The band of the C-H stretch of CH bonded to two C and Ru (5 modes per cell) at the reacting site before the step O-Ru(C5H5)(CO)2* + H2O → O-Ru(OH)(CO)2* + CpH (earlier: RuCpEt(CO)2 binds at O-H and loses Et as C2H6) on α-cristobalite SiO2(101) with 4.9 single silanols per nm² (1.6 nm² cell) was studied in r2SCAN+rVV10, where its mean bond length ⟨r⟩ of the stretching bonds equals 1.080 Å and its Cartesian interatomic force constant along the bond equals 34.3 eV/Å². Within r2SCAN+rVV10, the band of the antisymmetric W-O stretch of O bonded to Ga and W (mixed with the Ga-O stretch of O bonded to Ga and W; one mode per cell) at the reacting site after the step O-H* + O-WF5* → (O)2WF4* + HF (earlier: WF6 binds at O-H and loses F as HF) on amorphous InGaZnO4 surface model (OH coverage = 6.9 nm⁻²) (cell covering 1.2 square nanometres) (remark: one small patch, and a learned potential made the glass; the product may have lower forms) is found to have a mean bond length ⟨r⟩ of the stretching bonds of 1.815 Å, a Cartesian interatomic force constant along the bond of 27.0 eV/Å² and a proportion of the band due to the named motion of 76 %. Within r2SCAN+rVV10, the band of the Si-N stretch of NH2 bonded to Hf and Si (one mode per cell) at the reacting site before the step N-Hf(NH2)(NEtMe)2* + NH3 → N-Hf(NH2)2(NEtMe)* + HNEtMe (earlier: Hf(NEtMe)4 binds at N-H and loses NEtMe as HNEtMe, then NH3 replaces the grafted group's NEtMe with NH2, releasing HNEtMe) on β-Si3N4(0001) with 6.0 NH2 and 6.0 NH per nm² (1.5 nm² cell) is found to have a mean bond length ⟨r⟩ of the stretching bonds of 1.757 Å and a Cartesian interatomic force constant along the bond of 17.2 eV/Å². Within r2SCAN+rVV10, the band of the symmetric C-O stretch of O bonded to C and Hf (mixed with the C-C stretch of C bonded to C and two O; one mode per cell) at the reacting site after the step OH* + CF3COOH → O2CCF3* + H2O on (-111) facet of monoclinic HfO2 hydroxylated to 2.3 terminal and 2.3 bridging OH sites per nm² (cell covering 1.3 square nanometres) (remark: the product may have lower forms) is found to have a mean bond length ⟨r⟩ of the stretching bonds of 1.259 Å, a Cartesian interatomic force constant along the bond of 45.4 eV/Å² and a proportion of the band due to the named motion of 58 %.